Ba3Sr2CaPd3Ag3 in C2 by PET-OMat-S (machine-learned potential) → average volume per atom 31.4 A^3/atom
NiAg7 in Fmmm by DFT-PBEsol → a-axis lattice constant 5.652 angstrom, lattice parameter b 5.656 angstrom, c-axis lattice parameter 15.87 angstrom, density 10.66 g cm⁻³, average nearest-neighbor distance ⟨d$_{NN}$⟩ 2.776 angstrom, mean interatomic distance between nickel and its 12 nearest neighbouring atoms 2.782 angstrom
Ba3HfFe2O9 in P-3m1, neutral Ba vacancy (site 2 of 2), 30-atom cell, from the pure elements by DFT-PBEsol → formation energy E$_f$ 7.59 eV
MoVSe$_3$Te in Imm2, No. 44 by r2SCAN+D3(BJ) → calculated E$_{gap}$ 0.00 eV
monoclinic Ag1 Cu2 Li10 Zn1 in C2, #5 by optPBE-vdW (remark: doubtful: it includes the strain energy of another functional's geometry) → excess enthalpy over a mechanical mixture of Imm2 Li$_5$AgCu and Imm2 Li$_5$ZnCu -3.783 meV/atom
Ti$_6$GeSi$_2$ in P$\bar{6}$2m, No. 189, (10$\bar{1}$0) slab, slab thickness = 17.8 Å by rVV10 → D(E) averaged from about 0.2 eV below to about 0.2 eV above E$_F$ 0.903 states/eV per atom
AlCu$_2$Ca in R3m, No. 160, (11$\bar{2}$0) slab, slab thickness = 6.3 Å by rev-vdW-DF2 (remark: doubtful: it includes the strain energy of another functional's geometry) → surface energy σ 1.13 J/m^2
InBi$_2$ScO$_6$ in R3, No. 146, Sn$_\text{Bi}$ center (site 2 of 2), 1 out of 8 by mTASK → M$_{tot}$ per cell 1 μB, highest spin magnetic moment among all atomic sites 0.398 μB
Mo$_5$V$_6$Ti, film, in (010) orientation,, ≈13-Å-thick layer, film plane {110} in the underlying cubic frame, outermost V exchanged for Mn by DFT-PBEsol (remark: doubtful) → net spin moment 0.05 μB/atom
InPd$_2$Zr$_3$ in P4/mmm, No. 123, (110) slab, slab thickness = 4.4 Å by r2SCAN+rVV10 → surface energy σ 1.65 J/m^2
SnCuAgTe$_3$ in P2$_1$/m, No. 11 by DFT-r2SCAN (remark: doubtful: it includes the strain energy of another functional's geometry) → formation enthalpy -0.07 eV atom⁻¹
sodium carbodiimide in C2/m, No. 12 by DFT-HSE06 → formation enthalpy -0.47 eV atom⁻¹
ZnCd$_3$Te$_4$ in Pmc2$_1$, No. 26, neutral V$_\text{Te}$ center (site 4 of 4), simulation box of 32 atoms by DFT-PBEsol → calculated largest gap near E$_F$ 0.947 eV, calculated ε(lowest unoccupied) − ε(highest occupied) 0.947 eV
HfTiCrSi2 in Cmmm by DFT (LDA) → average volume per atom 14.4 A^3/atom
Zn$_3$MgSe$_3$Te in P3m1, No. 156, Bi$_\text{Te}$ center, 1 out of 4 by DFT-r2SCAN → a-axis lattice constant 4.120 angstrom, c-axis lattice parameter 13.69 angstrom, mean dopant–neighbour distance over the 4 closest atoms 2.644 angstrom, volumetric strain based on volume per atom 0.251 %
Co9Ag7 in P3m1, Ru substituting for Co (site 2 of 9), 3.7% Ru by DFT-PBEsol → D(E) averaged from about 0.4 eV below to about 0.4 eV above E$_F$ 0.850 states/eV per atom, spin polarization near the Fermi level -55.87 %, M$_{tot}$ per cell 43.6 μB, highest spin magnetic moment among all atomic sites 1.768 μB
Al$_2$PAs in R3, No. 146, C$_\text{P}$ center (site 1 of 2), 1 out of 8 by DFT-PBEsol → ΔE$_{sub}$ 2.18 eV
Pd$_2$Ca$_4$N in I4/mmm, No. 139, (100) slab, slab thickness = 7.0 Å by DFT-PBEsol → surface energy σ 0.68 J/m^2
ZrMg$_{14}$Ca in P$\bar{6}$m2, No. 187, neutral V$_\text{Mg}$ center (next to 1 Ca, 10 Mg and 1 Zr), simulation box of 32 atoms by rSCAN (remark: doubtful) → D(E) averaged from about 0.4 eV below to about 0.4 eV above E$_F$ 0.483 states/eV per atom
HfY$_2$CaP$_4$ in P2/m, No. 10 by DFT-HSE06 → calculated E$_{gap}$ 0.00 eV
MoOBr$_3$Cl in P1, No. 1 by TM (remark: doubtful: it includes the strain energy of another functional's geometry) → excess enthalpy over a mechanical mixture of I4 MoOBr$_4$ and I4 MoOCl$_4$ 1.654 meV/atom
CoIn2 in I4/mcm by PBEsol+SOC → D(E) averaged from about 0.2 eV below to about 0.2 eV above E$_F$ 0.737 states/eV per atom
Al$_9$Cu$_2$Pt$_4$ in P3m1, No. 156, neutral V$_\text{Al}$ center (site 8 of 9), simulation box of 45 atoms by BEEF-vdW → D(E) averaged from about 0.4 eV below to about 0.4 eV above E$_F$ 0.222 states/eV per atom
Hg$_2$CdZnTe$_4$ in P$\bar{4}$2m, No. 111 by DFT-r2SCAN → electron effective mass 0.03 m0
Li2YBiTe4 in P2/m, neutral Li-on-Te antisite (next to 2 Bi, 3 Li and 1 Y), 32-atom cell by DFT-HSE06 (remark: doubtful: a hybrid seldom loses a moment, so this one has probably kept a false state from its start) → calculated largest gap near E$_F$ 0.843 eV, calculated ε(lowest unoccupied) − ε(highest occupied) 0.000 eV, M$_{tot}$ per cell 0.000 μB, highest spin magnetic moment among all atomic sites 0.000 μB
Al$_3$InP$_2$Sb$_2$ in P3m1, No. 156, (11$\bar{2}$0) slab, slab thickness = 4.2 Å by SevenNet-l3i5 (machine-learned potential) → surface energy σ 0.47 J/m^2
hafnium trisulphide in P2$_1$/m, No. 11, Co$_\text{S}$ center (site 1 of 3), 1 out of 24 by rVV10 → M$_{tot}$ per cell 1 μB, highest spin magnetic moment among all atomic sites 1.056 μB
Ni$_5$GeS$_2$ in I4/mmm, No. 139, Br$_\text{S}$ center, 1 out of 8 by rVV10 (remark: doubtful) → M$_{tot}$ per cell 0.181 μB
MnCuSeTe in Cm, No. 8, neutral Cu$_\text{Mn}$ center, simulation box of 32 atoms by HISS → M$_{tot}$ per cell 2.957 μB, highest spin magnetic moment among all atomic sites 4.428 μB
Al$_5$CuTa$_2$ in P4/mmm, No. 123 by r2SCAN+SOC → D(E) averaged from about 0.4 eV below to about 0.4 eV above E$_F$ 0.484 states/eV per atom
InPS$_2$Se$_2$ in P1, No. 1, Bi$_\text{S}$ center (site 1 of 2), 1 out of 12 by DFT-PBEsol → M$_{tot}$ per cell 1 μB, highest spin magnetic moment among all atomic sites 0.248 μB
nickel disulphide, film, in (100) orientation,, roughly 9 angstroms thick by PBEsol+DMFT → largest persistent d-electron local moment in the paramagnet 0.318 μB, largest instantaneous d-shell moment m$_{inst}$ 1.101 μB, m*/m$_{band}$ 1.629